With r2SCAN, we obtain for Y3TaPt12 (space group P4/mmm) an average Bader charge of Y of 1.80 e, an average Bader charge of Ta of 1.88 e and an average Bader charge of Pt of -0.61 e. Calculations on Y8BSe4S3 (space group R-3m) with r2SCAN (remark: metallic, and in good metals electrons carry most of the heat) yield a bulk-to-shear modulus ratio of 1.54, a longitudinal wave speed c_L of 5.53 km/s, a transverse elastic wave velocity v_t of 3.26 km/s, an average sound speed v_avg of 3.62 km/s, a θ_Debye of 381 K and a theoretical minimum κ_L of 0.84 W m-1 K-1.